compound & symmetry & case & method & remark & result \\
\hline
O6 Tc1 V1 & C2, monoclinic & - & r2SCAN+rVV10 & - & density 4.11 g/cm³; energy above competing phases 62 meV/atom; cohesive energy 5.40 eV/atom \\
as-grown Si:B (B concentration 10^18 cm⁻³, growth at 720 °C) & - & - & VASP (PBEsol with hybrid band edges) & - & log10 of the holes per cm³ 17.95; log10 of the solubility per cm³ 18.83; supersaturation -0.276 eV \\
45 nm thick Si layer doped with 4×10²⁰ cm⁻³ As on a substrate with 3×10¹⁷ cm⁻³ B after annealing for 0.0065 s at 1250 °C with the interstitial concentration multiplied by 5 & - & - & VASP (LDA) & - & drive-in 5.38 nm; sheet resistance 119 Ω/sq; slope at the junction 0.665 nm/decade; active dopant at the surface 27.0 10¹⁹ cm⁻³ \\
Ag3 S4 Sb1 & Pmn21, orthorhombic & - & r²SCAN & - & magnetic moment 0.00 μB per atom \\
as-grown Si:B (B concentration 10^15.3 cm⁻³, growth at 1100 °C) & - & - & VASP (PBEsol with hybrid band edges) & - & log10 of the holes per cm³ 15.30; acceptor level 0.0274 eV; log10 of the compensating charge per cm³ 12.22; supersaturation -1.42 eV \\
GaN grown in a hydrogen ambient (10^0 bar, 750 °C, anion share 1) with Mg at a doping level of 10^15.6 cm⁻³ & - & - & our DFT code (r2SCAN) & hydrogen from H2 or its compound with the anion, whichever gives it the lower chemical potential & Fermi level at 300 K 0.268 eV \\
HfO2: polar orthorhombic HfO2 with 1 La, 1 O, 1 Y and 2 H added, and 2 Hf removed, in charge state −2, structure 22f29d & - & - & our DFT code (PBEsol) & - & energy from the start -0.51 eV \\
InSnF7 & P21 & - & G0W0@r2SCAN & - & theoretical band gap by G0W0 7.59 eV \\
Ba1 La1 Pt2 & Pmmn, orthorhombic & (001) slab & r²SCAN & - & work function 1.73 eV \\
Ag1 Na3 O2 & Ibam, orthorhombic & - & DD-r2SCANH with spin-orbit coupling & - & excess of the least direct gap over the band gap by DD-r2SCANH 0.21 eV \\
Ce1 Ir1 Sb1 & Pnma, orthorhombic & - & r²SCAN & - & magnetic moment 0.00 μB per atom \\
NbRh5 & P-62m & - & GGA-PBE & - & magnetic moment 0.00 μB per atom \\
BaPd2 & P6/mmm & no spin & r2SCAN+rVV10 & - & volume 25.4 Å³ per atom \\
Cs2 Pd1 Pt2 S4 & Fmmm, orthorhombic & - & r²SCAN & - & theoretical least direct gap 1.23 eV \\
Ga1 Ni1 Sc3 & C2/m, monoclinic & - & r²SCAN & - & volume 19.4 Å³ per atom \\
Cr1 Fe1 K4 O8 & P21/m, monoclinic & - & r2SCAN+U & the magnetic order is undecided & largest atomic moment 1.42 μB; magnetisation 0.00 T; lead of parallel spins over the best other order 0.0 meV per magnetic atom \\